DFT results

r2SCAN on r2SCAN+rVV10 geometries run on Zr2Al2O7 with an amorphous structure, one Ar atom, most favorable site in one cell, center to nearest glass atom 1.25 Å before insertion, shortest contact after insertion 2.37 Å for Ar–Al (remark: not checked against measurements; a learned potential made the glass; bonds of the glass change) finished: incorporation energy E_inc (free-gas reference, negative means bound) = 3.14 eV